Calculated properties

With r2SCAN, we obtain for orthorhombic Ti₅B₆ [Cmmm, no. 65] a real relative permittivity (n² − k²) at 633 nm of 7.1 and an imaginary part of the relative permittivity at 633 nm of 17.